First-principles data

At the r2SCAN level, SnBa3S5 (P4/ncc, No. 130) shows a mass density of 4.36 g cm⁻³, a formation energy ΔEcp relative to the most competing phases of 23 meV atom⁻¹ and a cohesive energy per atom of 4.51 eV atom⁻¹.
At the r2SCAN level, CaBaK2H6 (P2_1/c, No. 14) shows a mass density of 2.12 g cm⁻³ and a cohesive energy per atom of 2.41 eV atom⁻¹.
At the r2SCAN level, Cd2Sr3P2Se2 (R-3m, No. 166) shows a mass density of 4.84 g cm⁻³, a formation energy ΔEcp relative to the most competing phases of 2 meV atom⁻¹ and a cohesive energy per atom of 3.62 eV atom⁻¹.
At the r2SCAN level, BeMgSiB5 (Cmce, No. 64) shows a mass density of 2.47 g cm⁻³ and a cohesive energy per atom of 5.23 eV atom⁻¹.